r²SCAN run on amorphous GaZnO_x (Ga/Zn = 1/1), O atom (bonded to 2 Ga and 1 Zn; 4.00 Å from the defect) at interstitial H (charge -1; as H on metal; nearest metals Zn at 1.6 Å, Zn at 1.7 Å, Ga at 3.2 Å, Ga at 3.2 Å and Ga at 3.5 Å) (remark: such values missed their lab check; a learned potential made the glass; usually not the lowest form at this charge; includes a lasting rearrangement of the glass) finished: quadrupole coupling C_Q of ¹⁷O = 3.92 MHz, field-gradient asymmetry η = 0.57
HSE06 on r2SCAN geometries run on amorphous In-Ga oxide (In:Ga = 3:1), H atom (of a hydroxyl; nearest O at 0.972 and 2.37 Å; its O has In at 2.17 Å (which has 6 O), In at 2.20 Å (6 O)) at interstitial H (charge -1; as a hydroxyl; nearest metals In at 2.4 Å, In at 2.6 Å, In at 2.8 Å, In at 2.8 Å and In at 3.5 Å) (remark: such values missed their lab check, which had only other elements; a learned potential made the glass; it may ionize in a larger cell; metals trap two of the electrons, and in HSE06 such forms are almost never as stable as charge +1; includes a lasting rearrangement of the glass) finished: quadrupole coupling C_Q of ²H = 0.282 MHz, field-gradient asymmetry η = 0.06
optB86b-vdW on r2SCAN geometries run on IrSi (#62), silver diffusion via vacancies, substitutional on the Ir site, paired with an Ir vacancy, b < a < c setting (remark: the same calculation in r2SCAN missed its lab check; an upper bound) finished: activation energy of diffusion at a fixed vacancy concentration = 2.89 eV
ωB97M-V/SMD//B3LYP-D4 with no outer waters run on aqueous [Co(C4H5O6)(H2O)4]²⁺, octahedral, singlet, ligand bound by 1 alcohol OH and 1 carboxyl O, protonated at alcohol O, carboxyl O and coordinated alcohol O; ligand, in any protonation state: L-tartrate finished: intrinsic atomic orbital charge on Co = 1.50 e, intrinsic atomic orbital charge on the L-tartrate ligand = -0.33 e, mean intrinsic atomic orbital charge per water ligand = 0.21 e, intrinsic atomic orbital charge on the most positive H = 0.461 e
r²SCAN run on NbC (#225), Inᵢ diffusion finished: Bader charge of In (in the lowest state) = -0.16 e, magnetic moment of In (in the lowest state) = 0 μB, relaxation volume (in the lowest state) = 25.1 Å³, shortest In-C distance (in the lowest state) = 2.16 Å, shortest In-Nb distance (in the lowest state) = 2.51 Å
r2SCAN on HSE06 geometries run on cubic Y₂O₃, hafnium–nitrogen complex (Hf_{Y}–N_{O}), charge +1, spin 1/2, on the Y site with 6 O at a mean 2.28 Å, about C1 symmetry, nucleus: N with 1 Hf at 2.14 Å and 3 Y at 2.40 to 2.50 Å, part of the defect and with the most spin (remark: in a test radical the isotropic part was over 25% off the all-electron value) finished: isotropic ¹⁴N hyperfine coupling a = 40.2 MHz, axial ¹⁴N hyperfine coupling b (A∥ = a + 2b) = 36.0 MHz
r²SCAN run on amorphous InZnO_x (In/Zn = 5/1), In atom (bonded to 6 O at 2.12 to 2.59 Å), defect-free, melt-quenched sample 5 (remark: such values missed their lab check, which had only other elements; a learned potential made the glass) finished: quadrupole coupling C_Q of ¹¹⁵In = 150 MHz, field-gradient asymmetry η = 0.81
PBEsol run on Al diffusion along the coincidence interface of Mo(110) with β-Si₃N₄(0001), 15:2 heterointerface supercell, azimuthal angle 19.5°, misfit strain of 3.6% and 1.5% accommodated in Si₃N₄ (remark: the same calculation in r2SCAN missed its lab check; an idealized interface) finished: migration barrier of the pair of substitutional Al and a vacancy on Mo sites (along [-111]) = 2.80 eV, migration barrier of the pair of substitutional Al and a vacancy on Mo sites (along [1-12]) = 2.80 eV, migration barrier of the Al interstitial or interstitialcy (along [-111]) = 3.15 eV, migration barrier of the Al interstitial or interstitialcy (along [1-12]) = 2.97 eV
optB86b-vdW on r2SCAN geometries run on ZrB₂ (#191), Nb solute, rich limits from the elemental reference phases or the onset of spontaneous vacancy formation, neglecting secondary compound phases (remark: the same calculation in r2SCAN missed its lab check; may not be converged with the cell's size; this route is in doubt) finished: equilibrium activation energy of diffusion by Zr vacancies, from its most stable site (Zr-rich) = 11.71 eV, equilibrium activation energy of diffusion by Zr vacancies, from its most stable site (B-rich) = 8.55 eV
RPBE ΔSCF on r2SCAN+rVV10 geometries run on clean (100) facet of the cubic polymorph of TaN (distorted structure), surface Ta atom (bonded to 5 N, and to 2 C of the adsorbate; 0.1 Å below the adsorbate-free surface's top heavy atom; one of 2 alike) beside intact adsorbed dicobalt hexacarbonyl tert-butylacetylene, coverage 0.65 × 10¹⁴ cm⁻² (remark: its lab check passed, but had no case like this; the thin slab distorts; the surface is metastable, as it has a lower form; a lower magnetic state wasn't used; partly dissociated, with a bond stretched by over 18%; the slab is probably too thin, so it may be 0.4 eV off) finished: core-level Ta 4f7/2 binding-energy shift (relative to the substrate's own line) = -0.13 eV
r2SCAN with half a core hole run on amorphous GaZnO_x (Ga/Zn = 2/1), O atom (neighbours Ga at 1.86 Å (which has 4 O), Ga at 1.87 Å (4 O), Zn at 1.98 Å (4 O); 2.4 Å from the defect) at an O vacancy (charge +2; the missing O was bonded to 2 Ga and 1 Zn; nearest metals Zn at 1.7 Å, Ga at 2.2 Å, Ga at 2.6 Å, Ga at 3.1 Å and Zn at 3.1 Å) (remark: such values missed their lab check; a learned potential made the glass; includes a lasting rearrangement of the glass) finished: shift of the onset of the O K-edge absorption (relative to the same atom without the defect) = 0.24 eV, shift of the centroid of the O K-edge absorption (relative to the same atom without the defect) = -0.38 eV
rev-vdW-DF2 run on SiBrI* dissociation into SiBr* + I* on ScSi(010) (Sc/Si termination, c < a < b setting) (remark: not checked against measurements; an adsorbate has partly split) finished: reaction energy (each species adsorbed separately) = -1.62 eV